Simulation summary

## Au3Bi2SbSn6 (C2/m)
r²SCAN+SOC results
remark: doubtful: it includes the strain energy of another functional's geometry
alloy formation enthalpy from the R-3m parent compounds AuSn2Sb and AuSn2Bi: 3.694 meV/atom

## Au3BiSb2Sn6 (C2/m)
WC results
remark: doubtful: it includes the strain energy of another functional's geometry
alloy formation enthalpy from the R-3m parent compounds AuSn2Sb and AuSn2Bi: 1.119 meV/atom